Computed values

Calculations on a (010) slab of PdGa3Sn (P21/m) (7.8 Å film) with HSEsol yield a vacuum work function of 4.29 eV.

Calculations on NbRu2NiAl2 (Amm2) with r²SCAN+rVV10 yield a density of states within about 0.2 eV of the Fermi energy of 0.594 states/eV per atom.

With GGA-PBEsol, we obtain for RbIrTe2 (R-3m) a wavenumber of the lowest-lying optical phonon at the Brillouin zone centre (negative if imaginary) of 61.47 1/cm.

With DFT-LDA, we obtain for YScSb2 (P-3m1) a density of states within about 0.2 eV of the Fermi energy of 0.225 states/eV per atom and an average vF of 4.962 10⁵ m/s.

Calculations on a (010) slab of BaYCuSe3 (P21/m) (6.1 Å film) with HSE yield a theoretical lowest direct band-gap energy E_dir of 1.926 eV.

With HSE, we obtain for Bi substituting for Cd in AgCd2AlO4 (I-42m) (1 in 8) (remark: doubtful: it includes the strain energy of another functional's geometry) a substitution energy E_sub of 1.16 eV.

Calculations on a (11-20) slab of KMnVF6 (P312) (8.2 Å film) with HSE yield a magnetic moment per atom of 0.78 Bohr magnetons per atom.

With HSE, we obtain for Ga substituting for Al (site 1 of 3) in Pt2NiAl3 (P-4m2) (1 in 12) a density of states within about 0.4 eV of the Fermi energy of 0.370 states/eV per atom.

Calculations on a neutral Ge-on-Ga antisite in Ca3RhGa3Ge2 (P-62m) (27-atom cell) with HSE yield a density of states within about 0.4 eV of the Fermi energy of 0.353 states/eV per atom.

Calculations on a S_i⁰ center in CdHg2S3 (I-4m2) (30-atom cell, from the pure elements) with HSE (remark: doubtful: it includes the strain energy of another functional's geometry) yield an E_form of 1.48 eV.

Calculations on a Hg_Al center in SrRhAl4Si2 (P4/mmm) (1 in 16) with PET-OMAD-S (machine-learned potential) yield a substitution energy E_sub of 0.89 eV.

With GGA-PBEsol, we obtain for Mg3SnSe4 (I-42m) an elastic stiffness constant C44 of -4.80 GPa.

With HISS, we obtain for Zn2ZrGe2 (Cmcm) a density of states within about 0.2 eV of the Fermi energy of 0.238 states/eV per atom.

Calculations on Ba2F5 (Ibam) with PET-MAD-S 1.6 (machine-learned potential) yield a formation enthalpy of -3.58 eV/atom.

With HSE, we obtain for As substituting for S in NaLiH2S2 (C2) (1 in 8) a theoretical energy separation between the highest filled and lowest empty states of 1.437 eV and a net spin magnetic moment per cell of 1 μ_B.

Calculations on the (100) surface of Sr8Ag (I4/mmm) (20.5 Å film) with r²SCAN+SOC yield a vacuum work function of 2.59 eV.

Calculations on a (110) film of MgIrZn (about 9 Å thick, with Al for the outermost Mg) with r²SCAN yield a density of states within about 0.2 eV of the Fermi energy of 0.508 states/eV per atom.

With HSE, we obtain for RuAsS (P21) a formation enthalpy of -0.71 eV/atom.

Calculations on a Mg_Ti center in NiAs-type titanium monosulphide (1 in 18) with r²SCAN yield a substitution energy E_sub of 0.93 eV.

Calculations on BaPt4B4 (I4/m) with GGA-PBEsol (remark: without LO-TO splitting) yield an ω_max(Γ) of 645 1/cm.

Calculations on Mg4La2PdPt (Amm2) with HSE yield a speed of sound (longitudinal, polycrystalline) of 4.024 km s⁻¹, a polycrystalline transverse sound velocity of 2.165 km s⁻¹ and a θD^el of 250.7 K.

Calculations on a neutral Ag vacancy (site 1 of 3) in MgAg3 (C2/m) (32-atom cell, Ag-rich) with vdW-DF-C09 (remark: doubtful: it includes the strain energy of another functional's geometry) yield an E_form of 1.28 eV.

With AM05, we obtain for a (100) slab of Fe4Pd4Ni5 (I4/m) (9.4 Å film) (remark: doubtful: it includes the strain energy of another functional's geometry) a surface energy γ of 2.40 J/m2.

With GGA-PBEsol, we obtain for an Er_Y center in double perovskite Ba2YSbO6 (1 in 4) a lattice parameter a of 8.394 Å, an average bond length at the dopant site (6 nearest neighbors) of 2.199 Å and a change in average atomic volume of -0.139 %.

With DFT-LDA, we obtain for LaGe5 (Immm) a density of states within about 0.4 eV of the Fermi energy of 0.406 states/eV per atom.

Calculations on TiCo4Ni4 (I4/mmm) with EAM (force field) yield a volume of 11.6 Å^3/atom.

With r²SCAN, we obtain for a Cl_O center (site 2 of 3) in KInGe2O6 (C2/c) (1 in 24) a substitution energy E_sub of 3.29 eV.

Calculations on a nanosheet of HfTiSnS6 (Cm) (3 layers) with rVV10 yield a hole effective mass mh* harmonically averaged over directions of 0.538 m0.

With r²SCAN, we obtain for a Pd_Ni⁰ center (6-fold site) in PdNi5Se8 (I-4m2) (28-atom cell, from the pure elements) an E_form of 0.19 eV.

With r²SCAN+rVV10, we obtain for Co2Ni3Cu (P-3m1) (remark: doubtful: it includes the strain energy of another functional's geometry) a formation enthalpy of 0.04 eV/atom.

With TM, we obtain for a Ti_In center in AgCd2InS4 (I-42m) (1 in 5) (remark: doubtful: it includes the strain energy of another functional's geometry) a substitution energy E_sub of -1.05 eV.

Calculations on a N_i⁰ center in HfNb2WN4 (P-6m2) (32-atom cell) with GGA-PBEsol yield a density of states within about 0.4 eV of the Fermi energy of 0.308 states/eV per atom.